Computed values

r²SCAN+U predicts that double perovskite WCoCa2O6 has a thermal expansion at 300 K (a) of 13.5 ppm/K, a thermal expansion at 300 K (b) of 3.0 ppm/K and a thermal expansion at 300 K (c) of 15.8 ppm/K.